* chalcopyrite CdSnAs2, temperature: 600: Boltzmann equation in r2SCAN+rVV10 (remark: without scattering by electrons) κ_l,avg (600 K, phonon BTE, r2SCAN) 3.31 W/mK, minimum principal component of κ_ph(600 K) from the BTE at the r²SCAN level 3.30 W/mK, κ_ph anisotropy ratio (max/min, 600 K, r2SCAN-BTE) 1.01
* FeSb2O4 in P42/mbc: PBEsol+DMFT at 600 K with no U on the anions photon energy at which an insulator's DMFT absorption coefficient reaches 5 μm⁻¹ 2.7 eV, optical absorption coefficient α at λ = 633 nm (DMFT) 1.2 per μm, R(633 nm) from DMFT 18 %, paramagnetic-phase gap from DMFT optics 1.0 eV, DMFT solar absorptance of an insulating film 200 nm thick 23 %
* olivine LiMgAsO4: r2SCAN+U shear elastic modulus 58 GPa, Young's modulus of elasticity 143 GPa
* gudmundite (FeSbS), (010)-oriented surface, NSP calculation: r2SCAN meta-GGA surface energy σ 1.02 J/m^2
* Li3La5Ti6Nb2O26 in P2: r2SCANh optical permittivity ε_opt 4.72, frequency of the lowest-lying optic mode at the zone centre -33 cm-1, highest Γ-point phonon frequency including LO–TO splitting 936 cm-1
* ordered Cd0.75Zn0.25S in P-43m: r2SCAN meta-GGA calculated smallest direct gap 1.73 eV
* scandium bismuth telluride Sc3Bi2Te in I4/mmm: r2SCAN meta-GGA heat of formation -1.00 eV/atom
* NaPdPS4 in I4/mcm: BSE on r2SCAN P K-edge linear dichroism 0.60 Mb, BSE core-exciton binding energy of the first P K-edge peak -0.1 eV
* SnSi2Te6 in C2/c, temperature: 300, bands: hse06, carriers: holes, doping: 19: phonons at Γ and the response to a field (r2SCAN+rVV10) static dielectric constant used in AMSET 12.7, effective polar phonon energy 13 meV
* MgZr3Co8 in R3m, (11-26) surface: r2SCAN meta-GGA surface energy σ 2.23 J/m^2
* strontium tin sulfide SrSn3S4 in Pm-3m: r2SCAN+rVV10 heat of formation -0.94 eV/atom
* MgCo2Mn2O8 in Imm2: Boltzmann equation in r2SCAN+U wave-like tunneling fraction of the lattice thermal conductivity at 300 K from the Boltzmann transport equation with r2SCAN+U 0.43 %, mean relative phonon linewidth at 300 K (BTE, r2SCAN+U) 0.43 %